{"compound": "the reaction Mo(CH3C(CH2)(CH3)N)((CH3)3CN)Cl2* → Mo((CH3)3CN)Cl2* + CH3C(CH2)(CH3)N* on Mo(110)", "method": "harmonic transition-state theory on RPBE//rev-vdW-DF2", "remark": "a bond is so stretched that an adsorbate may be little more than its pieces; the barrier may be far too high, as the path may not begin at the reactant's lowest pose; further bonds break past the saddle", "log10 of the backward rate constant in s⁻¹ (300 °C, per site at unit coverages)": 4.4}